DFT results

Ta$_2$Nb$_3$VC$_3$ [P3m1, no. 156], chromium incorporated on the vanadium sublattice (Cr$_{V}$), 1/4 substitution
functional: DFT (r2SCAN)
cell parameter a: 3.094 Å
c-axis lattice parameter: 14.60 Å
average of the 3 shortest interatomic distances from the doping site: 2.046 Å
per-atom volume change ΔV/V$_0$: -0.361 %

Sc$_3$RuAl$_2$ [P4/mmm, no. 123]
functional: HSE03
density of states within about 0.4 eV of the Fermi energy: 0.303 states/eV per atom